LAK on r²SCAN geometries predicts that an O atom (bonded to 1 In and 2 Ga at 1.83 to 2.15 Å) in amorphous InGaZnO4 (a-InGaZnO4) (defect-free, melt-quenched sample 6) (remark: such values missed their lab check; a learned potential made the glass) has a quadrupole coupling C_Q of ¹⁷O of 4.93 MHz.